We ran MACE-MPA-0 (machine-learned potential) on BiTaLi2O6 (R3) (+1.5% isotropic strain within the (0001) plane) and found that its E_strain is 2.979 meV/atom and its mean in-plane normal stress in the tension-positive convention is 2.701 GPa.
When Co2B (I4/mcm) is calculated with MS-B86bl, the magnetic moment is 0.8 μB/atom. In experiments on Co2B (I4/mcm), the saturation moment per atom is 0.507 μB (printed per 3d atom).